Calculated properties

| Formula | Case | Functional | Remark | Hydrogen binding energy with respect to interstitial H 5.8 Å into amorphous InGaZn4O7 (positive = bound), Fermi level at the valence-band maximum of amorphous InGaZn4O7 [eV] | Eb(H) referenced to H interstitial 5.8 Å inside a-InGaZn4O7, bound > 0, EF = midgap of a-InGaZn4O7 [eV] | EB, positive when bound, relative to interstitial H 5.8 Å deep in amorphous InGaZn4O7, EF = E_CBM of amorphous InGaZn4O7 [eV] |
|---|---|---|---|---|---|---|
| V_O + H near the interface of a-HfO2 on a-InGaZn4O7 | 1.8 Å into the amorphous InGaZn4O7 from interface 1 | HSE06 | one site in one model; a lower structure may be missing; the passivant doesn't stay bonded at the defect; its depth differs with its charge; not checked against measurements | 0.28 | 0.28 | 0.28 |